O9Pb3TiZr2 (space group P3m1)
functional: r²SCAN+rVV10
ΔHf: -2.7 eV atom⁻¹

Hf2N4Zr (space group I-42d)
functional: DFT (r2SCAN)
ΔHf: -1.8 eV atom⁻¹